[DFT-r2SCAN] L10 FePt, (101) facet: surface energy = 1.9 J/m²
[r2SCAN+rVV10] HgInAsSe (space group P-4m2), (001) surface: surface energy = 0.3 J/m²
[DFT-r2SCAN] V5B6 (space group Cmmm), (010) surface: surface energy = 3.9 J/m²
[DFT-r2SCAN] ScIrO4 (space group P21/c), (10-2) surface: surface energy = 1.4 J/m²
[DFT-r2SCAN] CaSi₂O₅ (space group P-1, triclinic), (211) facet: surface energy = 0.8 J/m²
[DFT-r2SCAN] Ba3Mo2O8 (space group C2/c), (100) surface: surface energy = 0.6 J/m²
[r2SCAN+rVV10] realgar (As₄S₄) (space group P2₁/c, monoclinic), (11-1) facet: surface energy = 0.2 J/m²
[DFT-r2SCAN] RbBaI₃ (space group R-3, rhombohedral), (10-17) facet (remark: perhaps lowered by a distortion): surface energy = 0.1 J/m²
[DFT-r2SCAN] Zr₅Pb₃ (space group P6₃/mcm, hexagonal), (0001) facet: surface energy = 1.4 J/m²
[DFT-r2SCAN] Cr5Ga (space group P-3m1), (12-32) surface: surface energy = 2.4 J/m²
[DFT-r2SCAN] MnCuAl2 (space group P4/mmm), (102) surface: surface energy = 1.4 J/m²
[DFT-r2SCAN] Ti₁₀Sn₃Sb₃ (space group P-62m, hexagonal), (10-10) facet: surface energy = 1.3 J/m²
[r2SCAN+rVV10] NH₄HCO₂ (space group Pc, monoclinic), (010) facet: surface energy = 0.3 J/m²
[DFT-r2SCAN] Sr3AsN (space group Pm-3m), (210) surface (remark: may be polar): surface energy = 0.8 J/m²
[DFT-PBEsol] Nb₄AlC₂ (space group P6₃/mmc, hexagonal), (10-10) facet: surface energy = 2.6 J/m²
[DFT-r2SCAN] Cu₅S₄ (space group I-42m, tetragonal), (114) facet: surface energy = 0.5 J/m²
[DFT-r2SCAN] Y₃Cu₂ (space group P4/mbm, tetragonal), (001) facet: surface energy = 1.1 J/m²
[DFT-r2SCAN] Ti₂S₃ (space group C2/m, monoclinic), (001) facet: surface energy = 0.6 J/m²
[DFT-r2SCAN] MnSiB (space group P21/m), (001) surface: surface energy = 2.1 J/m²
[DFT-r2SCAN] B2 RuAl (space group Pm-3m), (310) surface: surface energy = 2.7 J/m²
[DFT-r2SCAN] LaMg₃H₈ (space group Pm-3m, cubic), (210) facet (remark: perhaps lowered by a distortion): surface energy = 0.4 J/m²
[DFT-r2SCAN] BaNi₂Zn₉ (space group I4₁/amd, tetragonal), (110) facet, alternative termination, non-spin-polarized: surface energy = 1.0 J/m²
[DFT-r2SCAN] AgGaO₂ (space group Pna2₁, orthorhombic), (210) facet (remark: may be polar): surface energy = 1.0 J/m²
[DFT-r2SCAN] Li₂Sr₃Sc₂O₅S₂ (space group I4/mmm, tetragonal), (101) facet: surface energy = 1.0 J/m²